{"compound": "BeK2O4Si", "space_group": "I-4", "method": "r2SCAN", "enthalpy of formation [eV per atom]": -2.66}
{"compound": "HfGe", "space_group": "Cmcm", "method": "r2SCAN", "enthalpy of formation [eV per atom]": -0.67}
{"compound": "K3SbS4 (potassium thioantimonate)", "space_group": "I-43m", "method": "r2SCAN+rVV10", "enthalpy of formation [eV per atom]": -1.07}
{"compound": "Ba3S4Se3Zr2", "space_group": "I4/mmm", "method": "r2SCAN+rVV10", "enthalpy of formation [eV per atom]": -2.15}
{"compound": "melilite-type Be2GeLa2O7", "method": "r2SCAN", "enthalpy of formation [eV per atom]": -3.10}
{"compound": "N2SThZr", "space_group": "P3m1", "method": "r2SCAN", "enthalpy of formation [eV per atom]": -2.03}
{"compound": "BiPbZr6", "space_group": "Pm-3", "method": "PBEsol", "enthalpy of formation [eV per atom]": -0.26}
{"compound": "PbFCl-type barium fluorobromide", "method": "r2SCAN+rVV10", "enthalpy of formation [eV per atom]": -3.48}
{"compound": "CaLa2SnO6", "space_group": "R-3", "method": "r2SCAN", "enthalpy of formation [eV per atom]": -3.09}
{"compound": "In2La5Y", "space_group": "I4/mmm", "method": "PBEsol", "enthalpy of formation [eV per atom]": -0.32}
{"compound": "CoF6Li2Na", "space_group": "P1", "method": "r2SCAN+U", "enthalpy of formation [eV per atom]": -2.73}
{"compound": "Pd2PtTl", "space_group": "I4/mmm", "method": "r2SCAN", "enthalpy of formation [eV per atom]": -0.17}